DFT results

formula	symmetry	system	theory	result
(010) monoclinic Cd5HgSe3Te3 surface	Cm, No. 8	20.0 Å slab	DFT (PBEsol)	VBM depth below vacuum 5.25 eV
(11-20) trigonal InGaAl2N4 surface	P3m1, No. 156	8.1 Å slab	AM05	E_vac − E_CBM 3.98 eV
(010) monoclinic ordered CdSe0.25Te0.75 surface	Cm, No. 8	9.2 Å slab	DFT (PBE)	mean distance to the closest neighbouring atom 2.738 Å; film thickness t from the outermost nuclear positions 7.551 Å; shortest nearest-neighbor distance 2.615 Å
VAlO3	R-3	(0001) surface, 13.6 Å film	DFT (PBE)	density of states within about 0.2 eV of the Fermi energy 0.661 states/eV per atom; spin polarization P close to the Fermi level 100 %; largest single-site spin moment (m_max) 2.014 Bohr magnetons